Calculated properties

At the r2SCAN level, Nb2CP MAX phase shows a cell volume per atom of 14 Å3/atom. At the PBE level, HfTaC2 (P4/mmm) shows a cell volume per atom of 12 Å3/atom. According to PBEsol, SnSi2 (Imm2, no. 44) has a cell volume per atom of 24 Å3/atom. According to rigid-ion Morse (force field), normal spinel magnesium orthostannate has a cell volume per atom of 12 Å3/atom.